Relaxed structures from a DFT study of B on Si's site next to interstitial K in SiO2 (P3221)

They can include metastable forms and reference structures, such as a clean host or a free molecule. Learned potentials proposed many of the starting structures, and made any amorphous part.

A periodic cell (BKO96Si47, charge +1, net moment 1 μB), relaxed in HSE06:
145
Lattice="-12.4556 4.3147 0 -2.4911 -12.9442 0 7.4733 4.3147 10.9336" pbc="T T T"
Si -6.217 -10.665 0.025
Si -1.275 -2.02 0.038
Si -3.758 -6.264 0.057
Si -13.627 -6.319 0.186
O -12.636 -2.718 0.234
O -4.781 -10.428 0.718
O -7.361 -6.055 0.74
O -4.891 -1.901 0.782
O 0.133 -1.738 0.769
O -7.293 2.469 0.757
O -9.813 -6.903 0.937
O -7.492 -2.397 0.892
O -4.912 -6.828 1.022
O -12.27 -5.96 1.023
O -2.544 -5.765 1.027
O -10.134 -2.033 0.998
O -2.355 -2.526 1.122
O -9.826 1.763 1.051
O -4.772 1.81 1.153
O -2.291 -11.007 1.276
Si -6.282 -6.571 1.814
Si -8.766 -2.264 1.841
Si -11.216 2.045 1.815
Si -3.772 -10.862 1.893
Si -11.065 -6.64 1.885
Si -3.766 -2.295 1.86
Si -6.202 2.026 1.854
B -2.062 -6.219 2.2
O -11.554 -8.023 2.522
O -6.751 -7.945 2.505
K -12.43 -3.748 2.531
O 0.72 -3.641 2.493
O -6.646 0.636 2.533
O -8.946 -3.663 2.626
O -4.197 -3.648 2.623
O -1.717 0.684 2.553
O -2.421 -7.47 2.664
O -1.087 -5.548 2.877
O -6.096 -5.442 2.947
O -8.607 -1.065 2.9
O -3.623 -1.105 2.933
O -3.754 -9.714 3.039
O -10.693 -5.556 3.047
O 1.468 -1.145 2.954
O -6.091 3.174 2.984
Si -0.162 -4.419 3.588
Si -7.608 -0.028 3.638
Si -10.041 4.274 3.64
Si -7.604 -8.685 3.658
Si -5.143 -4.387 3.699
Si -2.631 -0.066 3.655
Si -2.9 -8.571 3.765
Si -9.782 -4.412 3.769
O 1.511 1.143 4.26
O -1.573 -9.255 4.449
O -1.099 -3.395 4.391
O -3.532 1.009 4.436
O -8.484 1.109 4.364
O -8.507 -7.61 4.45
O -10.788 -3.348 4.469
O -6.072 -3.33 4.475
O 0.847 -5.19 4.588
O -4.18 -5.167 4.731
O -6.704 -0.79 4.725
O -1.663 -0.837 4.688
O -4.112 3.557 4.701
O -9.133 3.618 4.794
O -3.768 -7.786 4.851
O -8.852 -5.045 4.879
Si 1.387 2.364 5.303
Si -1.207 -2.178 5.449
Si 1.397 -6.411 5.48
Si -6.189 -2.094 5.506
Si -3.656 2.226 5.478
Si -8.625 2.255 5.489
Si -8.542 -6.462 5.575
Si -3.688 -6.383 5.655
O 2.809 2.623 6.027
O -2.166 -6.081 6.092
O 0.228 -1.915 6.128
O -4.745 -1.789 6.145
O -7.105 -6.238 6.244
O -9.698 -1.694 6.236
O -7.223 2.532 6.23
O -2.24 2.516 6.182
O 0.303 1.994 6.421
O 0.287 -6.86 6.555
O -2.283 -2.592 6.579
O 2.752 -2.538 6.582
O -4.728 1.827 6.607
O -7.199 6.133 6.647
O -7.224 -2.466 6.685
O -4.6 -6.566 6.96
Si -1.138 -6.554 7.248
Si -1.091 2.079 7.214
Si 3.785 2.134 7.236
Si 1.317 -2.286 7.258
Si -3.687 -2.223 7.278
Si -6.131 2.099 7.335
Si -8.644 -2.158 7.38
Si -6.116 -6.475 7.483
O -1.414 0.622 7.84
O -1.701 -7.902 7.917
O 3.214 0.794 7.924
O 0.906 -3.653 8.002
O 3.296 -7.83 8.074
O -4.238 -3.499 8.089
O -6.575 0.743 8.078
O -4.057 5.087 8.164
O 1.408 -1.08 8.324
O -3.479 -0.985 8.292
O 3.894 3.304 8.338
O -1.004 -5.411 8.37
O -0.982 3.167 8.398
O -5.965 3.28 8.426
O -6.179 -5.254 8.534
O 3.97 -5.312 8.493
Si -2.442 0.052 8.942
Si 2.322 0.037 9.037
Si 2.32 -8.571 9.122
Si -0.084 -4.304 9.091
Si -0.07 4.317 9.067
Si -5.1 -4.262 9.214
Si -7.494 0.06 9.209
Si -5.092 4.397 9.177
O -3.248 1.331 9.513
O -1.024 -3.15 9.705
O 1.358 -7.487 9.821
O 1.357 1.092 9.775
O -1.042 5.333 9.846
O -6.081 5.464 9.847
O 4.123 -3.126 9.982
O -5.923 -3.222 10.117
O 3.27 -0.658 10.144
O 0.952 3.665 10.128
O -4.099 -5.075 10.171
O -1.69 -0.651 10.177
O 0.775 -4.972 10.278
O -6.561 -0.699 10.286
O 5.696 3.646 10.257
O -4.141 3.748 10.327
Si -3.711 2.264 10.719
Si -1.224 -2.039 10.846
Si 1.23 2.267 10.869
Si -1.209 6.513 10.931

A periodic cell (BKO96Si47), relaxed in HSE06:
145
Lattice="-12.4556 4.3147 0 -2.4911 -12.9442 0 7.4733 4.3147 10.9336" pbc="T T T"
Si -8.652 2.221 0.001
Si -3.681 -6.275 0.05
Si -13.537 -6.265 0.187
Si -11.528 -2.225 0.192
O -4.751 -10.499 0.612
O -7.325 -6.065 0.729
O -7.617 -2.297 0.781
O -4.973 -1.944 0.844
O 0.118 -1.745 0.751
O -7.275 2.453 0.79
O -2.407 -5.822 0.885
O -9.758 -6.999 0.986
O -4.853 -6.808 1.031
O -12.81 -2.723 1.001
O -2.392 -2.517 1.041
O -9.833 1.763 1
O -12.195 -5.947 1.071
O -4.743 1.762 1.123
O -2.243 -10.985 1.227
O -10.25 -2.109 1.192
Si -3.741 -10.867 1.812
Si -6.223 -6.547 1.806
B -1.515 -6.488 1.764
Si -3.766 -2.298 1.843
Si -11.216 2.046 1.79
Si -6.158 2 1.849
Si -10.988 -6.624 1.93
Si -8.796 -2.241 1.859
O -2.197 -7.686 2.427
O -6.716 -7.911 2.51
O 0.732 -3.616 2.498
O -1.655 0.671 2.486
O -11.539 -7.95 2.634
O -6.594 0.628 2.561
O -8.745 -3.64 2.672
O -4.119 -3.64 2.654
O -1.018 -5.629 2.835
O -3.824 -9.705 2.929
O -6.047 -5.409 2.935
O -3.596 -1.073 2.876
O 1.495 -1.117 2.895
O -8.579 -1.035 2.908
O -6.029 3.166 2.949
K 0.052 -8.241 3.13
O -10.498 -5.544 3.06
Si -0.118 -4.526 3.533
Si -7.541 -8.707 3.637
Si -2.916 -8.536 3.57
Si -2.535 -0.102 3.597
Si -5.124 -4.336 3.7
Si -7.599 0.003 3.654
Si -10.081 4.298 3.664
Si -9.549 -4.432 3.799
O 1.399 1.114 4.277
O -8.482 1.166 4.333
O -6.078 -3.224 4.374
O -1.815 -9.323 4.548
O -8.46 -7.71 4.499
O -3.813 -7.613 4.538
O 0.987 -5.269 4.483
O -1.015 -3.548 4.465
O -1.551 -0.959 4.537
O -3.362 0.953 4.478
O -10.497 -3.403 4.627
O -4.037 3.493 4.63
O -8.586 -5.138 4.842
O -6.726 -0.723 4.794
O -9.207 3.635 4.841
O -4.267 -5.042 4.866
Si -1.153 -2.252 5.41
Si 1.184 2.296 5.356
Si 1.508 -6.401 5.485
Si -6.185 -2.067 5.49
Si -3.621 2.19 5.464
Si -8.638 2.276 5.493
Si -8.534 -6.555 5.607
Si -3.72 -6.378 5.57
O -2.195 -6.138 6.042
O 0.259 -1.933 6.12
O -4.743 -1.793 6.146
O 2.605 2.62 6.068
O -7.23 2.564 6.215
O -9.674 -1.586 6.324
O -2.296 2.589 6.274
O 0.301 -6.845 6.464
O -7.215 -6.477 6.498
O -4.763 1.758 6.508
O 0.154 1.801 6.489
O -7.365 6.153 6.48
O 2.775 -2.553 6.605
O -7.218 -2.512 6.647
O -2.264 -2.524 6.554
O -4.617 -6.727 6.865
Si -1.122 -6.551 7.174
Si 3.677 2.128 7.189
Si 1.333 -2.292 7.264
Si -3.673 -2.224 7.274
Si -6.121 2.103 7.293
Si -1.196 2.09 7.328
Si -8.603 -2.17 7.393
Si -6.049 -6.604 7.588
O -1.624 -7.896 7.893
O 3.179 0.785 7.921
O 3.289 -7.858 8.016
O 0.929 -3.659 8.009
O -4.172 -3.55 8.041
O -6.582 0.771 8.066
O -1.701 0.77 8.092
O -1 -5.385 8.281
O 1.389 -1.083 8.327
O -5.876 3.308 8.331
O 3.873 3.29 8.286
O -3.554 -1.037 8.357
O -0.947 3.232 8.422
O -3.837 5.007 8.435
O 4.071 -5.389 8.547
O -6.057 -5.301 8.549
Si 2.317 -8.603 9.064
Si -0.086 -4.316 9.066
Si 2.313 0.021 9.053
Si -0.001 4.36 9.059
Si -5.026 -4.249 9.214
Si -2.674 0.047 9.158
Si -7.453 0.06 9.223
Si -5.03 4.308 9.268
O -1.012 -3.166 9.708
O 1.342 -7.529 9.761
O 1.346 1.081 9.79
O -6.044 5.436 9.811
O -0.957 5.403 9.816
O 4.078 -3.169 9.945
O -3.651 1.076 9.918
O -5.826 -3.161 10.087
O 3.275 -0.679 10.133
O 1.028 3.688 10.101
O -4.029 -5.019 10.213
O 0.748 -5.027 10.245
O 5.71 3.615 10.182
O -1.766 -0.701 10.262
O -6.463 -0.646 10.282
O -4.322 3.542 10.484
Si 1.264 -6.4 10.906
Si -1.211 -2.076 10.876
Si 1.193 2.276 10.858
Si 6.202 2.269 10.921

A periodic cell (BKO96Si47, charge +1, net moment 1 μB), relaxed in DD-r2SCAN (41.7% exact exchange):
145
Lattice="-12.2604 4.2471 0 -2.4521 -12.7414 0 7.3562 4.2471 10.7833" pbc="T T T"
Si -6.106 -10.474 0.02
Si -1.229 -1.962 0.035
Si -3.692 -6.128 0.051
Si -13.413 -6.211 0.178
O -12.449 -2.631 0.247
O -4.659 -10.259 0.667
O -7.182 -5.951 0.672
O -4.749 -1.853 0.692
O -7.115 2.439 0.691
O -12.068 2.541 0.72
O -7.312 -2.368 0.925
O -9.935 -1.983 0.946
O -9.584 -6.814 0.984
O -4.785 -6.734 1.041
O -12.028 -5.91 0.961
O -2.467 -5.652 0.993
O -2.261 -2.492 1.138
O -9.605 1.731 1.083
O -4.645 1.773 1.173
O -2.215 -10.869 1.294
Si -6.172 -6.5 1.777
Si -8.613 -2.265 1.818
Si -3.695 -2.287 1.809
Si -11.014 1.988 1.791
Si -6.09 1.966 1.821
Si -3.704 -10.725 1.858
Si -10.871 -6.584 1.868
B -2.026 -6.139 2.157
O -6.677 -7.875 2.411
O 0.704 -3.632 2.409
O -6.58 0.581 2.445
O -11.386 -7.958 2.467
K -12.258 -3.749 2.466
O -8.836 -3.679 2.534
O -4.179 -3.644 2.505
O -1.727 0.625 2.471
O -2.41 -7.388 2.576
O -1.07 -5.51 2.879
O -6.028 -5.421 2.95
O -8.48 -1.122 2.923
O -3.595 -1.148 2.926
O -3.711 -9.61 3.019
O 1.423 -1.176 2.961
O -6.018 3.072 2.98
O -10.557 -5.524 3.052
Si -0.168 -4.35 3.534
Si -7.509 -8.555 3.599
Si -5.094 -4.32 3.631
Si -2.627 -0.074 3.599
Si -7.508 -0.035 3.59
Si -9.901 4.19 3.605
Si -2.881 -8.444 3.707
Si -9.654 -4.357 3.716
O 1.476 1.145 4.184
O -8.39 -7.445 4.34
O -1.1 -3.293 4.274
O -6.009 -3.23 4.349
O -3.52 1.029 4.324
O -8.379 1.117 4.269
O -1.565 -9.087 4.418
O -10.637 -3.255 4.357
O 0.828 -5.049 4.576
O -3.745 -7.622 4.746
O -4.123 -5.022 4.693
O -1.664 -0.777 4.666
O -6.593 -0.718 4.705
O -4.064 3.545 4.67
O -8.999 3.587 4.775
O -8.74 -4.922 4.856
Si 1.391 2.341 5.241
Si 1.401 -6.287 5.402
Si -1.163 -2.121 5.366
Si -6.064 -2.039 5.42
Si -8.467 2.224 5.42
Si -3.575 2.212 5.393
Si -8.381 -6.34 5.491
Si -3.613 -6.25 5.568
O 2.828 2.581 5.914
O -2.086 -5.984 5.962
O 0.288 -1.884 5.99
O -4.601 -1.783 6.003
O -2.133 2.461 6.027
O -6.926 -6.12 6.094
O -9.483 -1.672 6.116
O -7.045 2.465 6.105
O 0.368 1.96 6.397
O 0.334 -6.75 6.499
O -2.177 -2.56 6.526
O 2.768 -2.508 6.543
O -7.044 -2.427 6.625
O -4.578 1.806 6.565
O -7.021 6.025 6.594
O -4.475 -6.455 6.889
Si -1.104 -6.47 7.137
Si -1.052 2.028 7.117
Si 3.758 2.073 7.135
Si 1.315 -2.272 7.155
Si -3.601 -2.222 7.169
Si -6.001 2.035 7.24
Si -8.475 -2.145 7.279
Si -5.998 -6.397 7.357
O -1.415 0.586 7.72
O -1.692 -7.818 7.752
O 3.163 0.735 7.775
O 3.245 -7.746 7.929
O 0.862 -3.636 7.852
O -4.18 -3.502 7.925
O -6.452 0.676 7.947
O -4.026 4.957 7.96
O 1.361 -1.095 8.238
O -3.447 -1.013 8.207
O -1.023 -5.364 8.285
O -1.005 3.102 8.304
O 3.826 3.21 8.258
O 3.904 -5.262 8.41
O -6.096 -5.23 8.445
O -5.9 3.188 8.351
Si -2.439 0.052 8.825
Si 2.254 0.05 8.903
Si -0.107 4.272 8.926
Si 2.272 -8.433 8.996
Si -0.117 -4.236 8.961
Si -5.029 4.337 9.027
Si -5.052 -4.191 9.075
Si -7.39 0.069 9.089
O -3.245 1.331 9.354
O -1.039 -3.062 9.529
O 1.319 -7.326 9.643
O 1.303 1.149 9.565
O -1.06 5.332 9.641
O -5.991 5.431 9.662
O 4.042 -3.002 9.77
O -5.892 -3.102 9.876
O 0.885 3.675 10.028
O -4.077 -4.917 10.106
O -1.704 -0.604 10.083
O 3.166 -0.581 10.058
O 0.732 -4.855 10.167
O -6.501 -0.625 10.229
O 5.593 3.638 10.161
O -4.068 3.746 10.18
Si -3.65 2.271 10.558
Si -1.191 -1.987 10.696
Si 1.223 2.271 10.702
Si -1.174 6.452 10.778

A periodic cell (BKO96Si47), relaxed in DD-r2SCAN (41.7% exact exchange):
145
Lattice="-12.2604 4.2471 0 -2.4521 -12.7414 0 7.3562 4.2471 10.7833" pbc="T T T"
Si -3.612 -6.138 0.055
Si -13.327 -6.137 0.184
Si -11.342 -2.172 0.207
O -4.637 -10.322 0.549
O -7.163 -5.98 0.658
O -4.771 -1.852 0.712
O -7.097 2.429 0.723
O -12.072 2.563 0.68
O -2.314 -5.727 0.846
O -7.389 -2.184 0.832
O -9.552 -6.92 0.983
O -11.961 -5.856 1.014
O -9.616 1.73 1.028
O -4.728 -6.676 1.075
O -12.559 -2.694 1.07
O -2.263 -2.483 1.094
O -10.021 -2.055 1.118
O -4.616 1.735 1.139
O -2.179 -10.795 1.26
Si -3.69 -10.704 1.779
Si -6.127 -6.462 1.779
B -1.485 -6.403 1.769
Si -3.679 -2.278 1.796
Si -8.612 -2.206 1.835
Si -11.02 2.004 1.754
Si -6.044 1.952 1.818
Si -10.789 -6.54 1.892
O -6.627 -7.837 2.426
O -2.2 -7.589 2.383
O 0.68 -3.584 2.397
O -1.668 0.634 2.412
O -4.141 -3.622 2.521
O -6.528 0.584 2.478
O -11.381 -7.844 2.573
O -8.566 -3.633 2.567
O -3.831 -9.57 2.903
O -1.04 -5.564 2.865
O -6.024 -5.362 2.941
O -8.465 -1.065 2.947
O -3.558 -1.115 2.887
O 1.449 -1.131 2.892
O -10.313 -5.478 3.023
O -5.95 3.072 2.951
K -0.015 -8.238 3.139
Si -2.946 -8.392 3.528
Si -0.161 -4.415 3.484
Si -7.461 -8.55 3.585
Si -5.106 -4.25 3.629
Si -2.55 -0.072 3.55
Si -7.502 0.02 3.614
Si -9.952 4.241 3.619
Si -9.393 -4.334 3.716
O 1.338 1.135 4.189
O -8.377 1.203 4.235
O -8.376 -7.489 4.344
O -1.06 -3.379 4.327
O -6.025 -3.1 4.26
O -3.408 1.028 4.32
O -3.831 -7.427 4.438
O -10.34 -3.241 4.43
O -1.889 -9.158 4.548
O 0.934 -5.057 4.489
O -1.584 -0.823 4.578
O -4.039 3.533 4.66
O -8.497 -4.966 4.845
O -4.245 -4.888 4.816
O -6.623 -0.63 4.779
O -9.082 3.634 4.812
Si -1.139 -2.152 5.345
Si 1.145 2.274 5.3
Si 1.488 -6.247 5.377
Si -6.077 -1.99 5.412
Si -3.57 2.2 5.386
Si -8.488 2.279 5.416
Si -8.401 -6.411 5.517
Si -3.678 -6.223 5.479
O -2.145 -6.004 5.892
O 2.589 2.596 5.938
O 0.299 -1.883 5.997
O -4.621 -1.764 6.02
O -7.058 2.532 6.076
O -2.19 2.528 6.108
O -9.492 -1.559 6.212
O 0.312 -6.755 6.347
O -7.057 -6.386 6.347
O -7.222 6.049 6.425
O -2.182 -2.48 6.52
O -4.623 1.74 6.493
O 0.207 1.749 6.477
O -7.063 -2.454 6.587
O 2.781 -2.49 6.553
O -4.505 -6.594 6.798
Si -1.113 -6.467 7.026
Si 3.612 2.078 7.079
Si 1.323 -2.271 7.161
Si -3.614 -2.216 7.18
Si -6.02 2.047 7.197
Si -1.178 2.029 7.232
Si -8.464 -2.155 7.294
Si -5.948 -6.53 7.478
O -1.665 -7.814 7.675
O 0.889 -3.65 7.837
O 3.09 0.732 7.759
O 3.22 -7.779 7.864
O -4.149 -3.545 7.887
O -6.524 0.709 7.904
O -1.733 0.718 7.944
O -1.007 -5.358 8.176
O 3.77 3.203 8.202
O -3.551 -1.075 8.298
O 1.338 -1.113 8.265
O -5.849 3.211 8.275
O -0.985 3.151 8.345
O -3.802 4.863 8.266
O -5.999 -5.27 8.473
O 3.966 -5.344 8.474
Si 2.245 -8.465 8.933
Si -0.118 -4.254 8.915
Si 2.244 0.028 8.927
Si -0.042 4.312 8.893
Si -2.683 0.04 9.04
Si -4.995 -4.182 9.087
Si -7.38 0.065 9.094
Si -4.987 4.235 9.145
O -1.027 -3.079 9.502
O 1.291 -7.356 9.573
O 1.298 1.125 9.607
O -5.96 5.406 9.634
O -0.967 5.388 9.615
O 3.975 -3.064 9.764
O -3.643 1.092 9.757
O -5.793 -3.063 9.897
O 1.007 3.711 9.938
O 3.2 -0.604 10.037
O -4.005 -4.879 10.126
O 0.699 -4.902 10.127
O 5.573 3.602 10.086
O -1.772 -0.658 10.157
O -6.399 -0.578 10.182
O -4.301 3.521 10.386
Si 1.25 -6.269 10.742
Si -1.182 -2.033 10.701
Si 1.226 2.312 10.676
Si 6.131 2.269 10.772
Si -1.141 6.469 10.778

A periodic cell (BKO96Si47, charge +1, net moment 1 μB), relaxed in r2SCAN:
145
Lattice="-12.2978 4.2601 0 -2.4596 -12.7802 0 7.3787 4.2601 10.8319" pbc="T T T"
Si -6.102 -10.507 0.003
Si -3.661 -6.163 0.02
Si -1.172 -1.983 0.037
Si -8.548 2.217 0.016
Si -13.439 -6.209 0.148
O -4.62 -10.297 0.614
O -7.178 -5.964 0.64
O -4.539 -1.813 0.556
O -9.431 -1.695 0.598
O -7.089 2.467 0.651
O -12.008 2.556 0.665
O -11.965 -2.578 0.816
O -11.986 -5.977 0.85
O -2.38 -5.756 0.945
O -9.547 -6.966 0.985
O -4.765 -6.746 1.034
O -2.124 -2.526 1.226
O -6.986 -2.438 1.157
O -9.564 1.726 1.175
O -4.608 1.787 1.2
O -2.164 -10.781 1.364
Si -10.864 -6.657 1.823
Si -6.166 -6.507 1.769
Si -3.614 -2.286 1.794
Si -8.447 -2.211 1.776
Si -11.022 1.99 1.816
Si -6.081 1.995 1.82
Si -3.705 -10.731 1.867
B -2.024 -6.189 2.177
O -6.653 -7.903 2.41
O 0.698 -3.659 2.406
O -8.961 -3.626 2.363
O -11.453 -8.001 2.461
O -4.167 -3.652 2.459
O -6.566 0.594 2.452
O -1.675 0.621 2.473
K -0.251 -8.381 2.621
O -2.51 -7.396 2.657
O -1.089 -5.549 2.932
O -3.592 -1.14 2.93
O -3.846 -9.62 3.044
O -10.55 -5.57 3.002
O -6.046 -5.413 2.953
O 1.38 -1.178 3.01
O -8.455 -1.133 2.977
O -6.048 3.115 2.987
Si -7.531 -8.543 3.607
Si -0.187 -4.356 3.56
Si -9.702 -4.313 3.609
Si -5.114 -4.277 3.613
Si -2.62 -0.052 3.611
Si -7.509 0.011 3.623
Si -9.974 4.231 3.631
Si -3.054 -8.441 3.787
O -8.415 1.187 4.249
O 1.423 1.202 4.178
O -8.425 -7.396 4.303
O -1.136 -3.282 4.292
O -10.739 -3.249 4.27
O -6.054 -3.147 4.272
O -3.538 1.075 4.298
O -1.789 -9.11 4.6
O 0.822 -5.019 4.636
O -1.683 -0.744 4.731
O -4.108 3.599 4.729
O -3.975 -7.578 4.76
O -4.164 -4.934 4.751
O -8.737 -4.829 4.762
O -6.604 -0.625 4.796
O -9.061 3.664 4.832
Si 1.283 2.33 5.329
Si -8.427 -6.259 5.444
Si 1.371 -6.329 5.39
Si -1.184 -2.116 5.416
Si -6.09 -2.014 5.428
Si -3.595 2.238 5.413
Si -8.492 2.279 5.439
Si -3.705 -6.218 5.605
O -2.141 -6.055 5.972
O 0.289 -1.869 6.027
O -4.607 -1.798 6.017
O -2.133 2.491 6.048
O 2.742 2.637 5.959
O -6.976 -6.047 6.099
O -9.531 -1.737 6.119
O -7.047 2.531 6.11
O 0.299 -6.843 6.484
O 0.33 1.815 6.514
O -7.088 6.141 6.54
O -2.189 -2.574 6.603
O -7.065 -2.48 6.63
O 2.8 -2.516 6.578
O -4.58 1.785 6.606
O -4.533 -6.425 6.965
Si 3.726 2.095 7.144
Si -1.141 -6.548 7.153
Si -3.651 -2.273 7.224
Si 1.328 -2.294 7.189
Si -1.118 1.992 7.197
Si -8.514 -2.217 7.29
Si -6.03 2.018 7.26
Si -6.086 -6.415 7.386
O -1.713 -7.907 7.804
O 0.884 -3.699 7.841
O -1.572 0.562 7.8
O 3.181 0.701 7.751
O 3.255 -7.857 7.932
O -4.258 -3.581 7.946
O -6.52 0.619 7.891
O -4.12 4.926 7.896
O -1.041 -5.419 8.302
O -3.57 -1.088 8.324
O 1.369 -1.133 8.316
O 3.789 3.18 8.336
O -5.944 3.116 8.449
O -1.06 3.076 8.395
O 3.895 -5.357 8.457
O -6.208 -5.302 8.549
Si -2.571 0.007 8.938
Si 2.293 0.038 8.934
Si 2.272 -8.499 9.044
Si -0.116 -4.276 8.965
Si -0.134 4.252 9.01
Si -5.139 -4.237 9.134
Si -7.432 0.035 9.086
Si -5.052 4.309 9.057
O -1.038 -3.068 9.508
O -3.42 1.272 9.501
O 1.34 1.154 9.609
O 1.318 -7.357 9.665
O 4.016 -3.035 9.75
O -6.015 5.42 9.7
O -1.09 5.354 9.689
O -6.018 -3.123 9.899
O 3.253 -0.563 10.089
O 0.857 3.668 10.145
O -4.14 -4.919 10.198
O 0.739 -4.865 10.203
O -1.766 -0.631 10.18
O 5.619 3.635 10.23
O -4.018 3.784 10.194
O -6.483 -0.578 10.252
Si -1.181 -2.03 10.729
Si -3.455 2.371 10.678
Si 1.362 2.274 10.775

A periodic cell (BKO96Si47), relaxed in r2SCAN:
145
Lattice="-12.2978 4.2601 0 -2.4596 -12.7802 0 7.3787 4.2601 10.8319" pbc="T T T"
Si -1.177 -1.983 0.006
Si -8.503 2.24 0.013
Si -13.369 -6.184 0.12
Si -3.578 -6.193 0.05
Si -11.315 -2.15 0.248
O -4.583 -10.336 0.535
O -7.126 -6.013 0.63
O -4.627 -1.8 0.634
O -12.023 2.579 0.648
O -7.053 2.457 0.675
O -11.915 -5.953 0.846
O -2.197 -5.852 0.754
O -9.501 -7.088 0.918
O -7.219 -2.19 0.974
O -9.877 -1.964 0.972
O -4.668 -6.686 1.145
O -9.568 1.766 1.131
O -2.159 -2.51 1.175
O -4.567 1.76 1.174
O -2.115 -10.79 1.314
O -12.425 -2.65 1.289
Si -3.66 -10.709 1.806
Si -10.765 -6.649 1.782
Si -6.108 -6.476 1.799
B -1.433 -6.398 1.836
Si -3.621 -2.272 1.805
Si -8.557 -2.179 1.845
Si -11.022 2.025 1.794
Si -6.028 1.979 1.821
O -6.606 -7.868 2.449
O 0.709 -3.598 2.416
O -1.634 0.654 2.447
O -11.434 -7.906 2.514
O -2.168 -7.582 2.461
O -4.15 -3.629 2.494
O -6.524 0.595 2.479
O -8.596 -3.626 2.56
O -3.836 -9.564 2.935
O -10.276 -5.565 2.906
O -1.182 -5.445 2.891
O -3.543 -1.112 2.928
K -0.139 -8.719 3
O -6.067 -5.352 2.965
O 1.396 -1.109 2.958
O -8.497 -1.042 2.991
O -5.976 3.106 2.973
Si -0.204 -4.368 3.516
Si -7.493 -8.539 3.616
Si -2.975 -8.366 3.598
Si -5.133 -4.216 3.632
Si -2.563 -0.021 3.592
Si -7.522 0.066 3.635
Si -9.999 4.297 3.629
Si -9.497 -4.341 3.658
O -6.057 -3.03 4.223
O 1.354 1.238 4.176
O -8.419 1.277 4.211
O -8.437 -7.439 4.314
O -10.583 -3.286 4.264
O -1.078 -3.272 4.335
O -3.478 1.101 4.297
O -3.922 -7.383 4.442
O 0.862 -5.046 4.55
O -1.964 -9.132 4.693
O -1.616 -0.711 4.702
O -6.654 -0.558 4.847
O -4.095 3.609 4.759
O -9.111 3.726 4.847
O -8.656 -4.903 4.889
O -4.284 -4.824 4.867
Si 1.405 -6.334 5.327
Si -1.151 -2.085 5.415
Si -6.101 -1.956 5.432
Si -3.605 2.236 5.433
Si -8.509 2.343 5.423
Si 1.121 2.304 5.382
Si -8.466 -6.375 5.523
Si -3.722 -6.189 5.513
O -2.17 -5.987 5.92
O -4.629 -1.738 6.049
O 2.585 2.623 6.016
O 0.305 -1.821 6.064
O -9.54 -1.713 6.125
O -2.192 2.536 6.136
O -7.053 2.585 6.066
O -7.078 -6.325 6.308
O 0.276 -6.86 6.364
O 0.198 1.69 6.55
O -7.24 6.048 6.484
O -7.074 -2.49 6.608
O -2.188 -2.483 6.597
O 2.815 -2.469 6.58
O -4.632 1.734 6.57
O -4.532 -6.613 6.845
Si -1.146 -6.521 7.054
Si 3.618 2.058 7.148
Si 1.344 -2.286 7.206
Si -3.651 -2.244 7.233
Si -6.07 2.035 7.229
Si -8.521 -2.234 7.273
Si -1.211 1.994 7.292
Si -6.011 -6.578 7.481
O -1.742 -7.873 7.692
O 0.932 -3.73 7.797
O 3.097 0.673 7.781
O 3.238 -7.891 7.877
O -4.21 -3.613 7.886
O -6.615 0.664 7.872
O -1.799 0.667 7.981
O -1.001 -5.425 8.235
O -3.893 4.804 8.198
O 3.766 3.154 8.322
O 1.351 -1.181 8.387
O -3.622 -1.14 8.414
O -1.026 3.105 8.44
O -5.959 3.164 8.372
O -6.072 -5.361 8.547
O 3.891 -5.403 8.459
Si -0.078 -4.293 8.919
Si 2.261 -8.519 9.001
Si 2.272 -0.003 9.002
Si -0.079 4.3 8.955
Si -5.057 -4.241 9.112
Si -7.474 0.024 9.085
Si -2.733 0.004 9.125
Si -5.046 4.218 9.178
O -0.977 -3.063 9.45
O 1.312 -7.368 9.611
O 1.326 1.122 9.673
O -5.99 5.432 9.665
O -1.019 5.385 9.684
O 3.901 -3.117 9.77
O -3.708 1.059 9.848
O -5.923 -3.119 9.88
O 1.017 3.736 9.997
O 3.267 -0.6 10.117
O -4.035 -4.881 10.185
O 0.745 -4.889 10.175
O -1.776 -0.673 10.243
O -6.456 -0.591 10.188
O 5.613 3.633 10.189
O -4.32 3.539 10.434
Si -1.13 -2.071 10.71
Si 1.323 2.338 10.739
Si 1.301 -6.271 10.793
